Computed values

Task: estimate the r²SCAN+rVV10 result for Bi1 Ga1 O3 [R3c].
Answer: V/N 11.9 A^3/atom